DFT results

- RuAl6Si2 in P-62m: PET-OMAD-S (machine-learned potential) elastic constant C44 25.79 GPa, Poisson's ratio (Hill average) 0.338, longitudinal speed of sound in a polycrystal 6.327 km/s, transverse speed of sound in a polycrystal 3.133 km/s, elastic Debye temperature 418.3 K
- CoRhTa4 in P4/mcc, Cu replacing Co (CuCo), 1 of 4 replaced: HSE substitution energy 0.7 eV
- GeS4Sc6Sn in C2/m: HSE density of states within about 0.4 eV of the Fermi level 0.403 states/eV per atom
- AsNi2 in Fm-3m: SOGGA bulk modulus 178 GPa
- ZnGa2Se4 in P-42m, Hg substituting for Ga, 1 in 8: r²SCAN lattice constant a 5.509 Å, lattice constant c 5.621 Å, mean distance from the doped site to its 4 nearest neighbours 2.640 Å, change in volume per atom 1.532 %
- 1T-Se2Sn, vanadium replacing Sn, 11.1% V substitution: r²SCAN+SOC (remark: doubtful: the moment doesn't fit the electron count, so bands are partly filled on this k-mesh) net spin moment of the cell 1.154 μB, largest spin moment on one atom 1.578 μB, largest orbital moment on one atom, in size 0.018 μB
- ScAl2Si2 in P-3m1: r²SCAN+rVV10 calculated band gap 0.0 eV
- Mo3Ru5 in P-6m2: HSE (remark: doubtful: it includes the strain energy of another functional's geometry) formation energy 0.1 eV per atom
- Mo2Ta3W3 in Immm: EAM (force field) shear modulus (Hill average) 109.4 GPa, Young's modulus (Hill average) 286.5 GPa, Poisson's ratio (Hill average) 0.310, longitudinal speed of sound in a polycrystal 4.951 km/s, transverse speed of sound in a polycrystal 2.600 km/s, elastic Debye temperature 340.0 K
- CuPd5Sn2 in Pbam, neutral missing Pd atom (VPd) (site 2 of 3), supercell size: 32 atoms: HSE density of states within about 0.4 eV of the Fermi level 0.290 states/eV per atom
- AgCaH6Rh in F-43m, neutral missing H atom (VH), supercell size: 72 atoms: DD-RSH-CAM (remark: doubtful) calculated widest gap near the Fermi level 1.528 eV
- Ti3Al in P63/mmc, Re substituting for Al, 1 in 6: PET-OMat-S (machine-learned potential) substitution energy 1.2 eV
- Nb4MoSi3 in C2/c, neutral Nb-on-Mo antisite, 32-atom cell: HSE density of states within about 0.4 eV of the Fermi level 0.446 states/eV per atom
- AgAlO8Se2 in C2/m, Ta replacing Se (TaSe), 1 of 8 replaced: rMS-RPBEl net spin moment of the cell 1 μB, largest spin moment on one atom 0.382 μB
- Mo3S6Te2Ti in P1, neutral missing Mo atom (VMo) (site 3 of 3), 24 atoms per supercell, pure elements as reference: PET-OMat-S (machine-learned potential) (remark: doubtful: it includes the strain energy of another functional's geometry) formation energy 5.9 eV
- YSc2Cu in Cmcm, (110) surface, 12.7 Å film: r²SCAN mean distance to the nearest neighbour 2.650 Å, distance between the film's outermost nuclei 11.55 Å, shortest distance between two atoms 2.581 Å
- GaNi2Y(11-20) surface in R-3m, 12.3 Å thin film: HSE work function 4.0 eV
- NbNi2Al in P63/mmc: HSE density of states within about 0.2 eV of the Fermi level 0.405 states/eV per atom
- CV2 in P-3m1, Ge replacing C (Ge_C), 1 of 9 replaced: GGA-PBEsol substitution energy 4.6 eV
- GaIr2Ni5 in Fmmm, Ge replacing Ga (GeGa), 1 of 4 replaced: GGA-PBEsol density of states within about 0.4 eV of the Fermi level 1.347 states/eV per atom
- SSe7Zn8 in P3m1, Cl replacing Se (ClSe) (site 3 of 7), 1 of 21 replaced: HSE (remark: doubtful: the k-mesh, or the interpolation on it, may be too coarse) calculated widest gap near the Fermi level 1.963 eV
- S4TaW in Pmmn: GGA-PBEsol density of states within about 0.4 eV of the Fermi level 0.442 states/eV per atom
- TiAl3-type Pd3Ta, Ni replacing Ta (NiTa), 1 of 9 replaced: r²SCAN lattice constant a 3.897 Å, lattice constant c 7.942 Å, mean distance from the doped site to its 12 nearest neighbours 2.774 Å, change in volume per atom -0.686 %
- paramelaconite (Cu4O3), P replacing O (PO) (site 1 of 2), 1 of 12 replaced: BEEF-vdW (remark: doubtful: it includes the strain energy of another functional's geometry) substitution energy 2.4 eV
- Co2Cu3Ni2(0001) surface in R-3m, 14.3 Å thin film: GGA-PBEsol density of states within about 0.2 eV of the Fermi level 1.016 states/eV per atom, spin polarisation near the Fermi level -68.61 %, largest spin moment on one atom 1.696 μB
- CaSc2In3 in P4/mmm: PET-OMAD-S (machine-learned potential) elastic constant C44 46.93 GPa, Poisson's ratio (Hill average) 0.344
- AuO6Sc3 in P-1: LDA hole mass (harmonic mean over directions) 1.668 m_e
- AlGa3P4 in I-42m, In replacing Ga (InGa) (site 2 of 2), 1 of 15 replaced: HISS calculated widest gap near the Fermi level 2.565 eV, calculated gap between filled and empty levels 2.565 eV
- InGaAlP3 in Cc, neutral Al vacancy, 36-atom cell, from the pure elements: r²SCAN+D4 formation energy 5.3 eV
- Al2CoLaMg in P4/mmm, Pt replacing Co (PtCo), 1 of 8 replaced: r²SCAN+rVV10 density of states within about 0.4 eV of the Fermi level 0.390 states/eV per atom
- TaWMo2Se8 in P-6m2: r²SCAN+rVV10 lattice constant a 3.346 Å, lattice constant c 26.13 Å
- TiPtAu in P4/nmm, (100) surface, 10.1 Å film: HSE (remark: doubtful: it includes the strain energy of another functional's geometry) surface energy 2.3 J/m²